HSE06 predicts that Li2Mg5Ni3O10 (space group P-1) has a net magnetization of 0.00 μ_B/atom.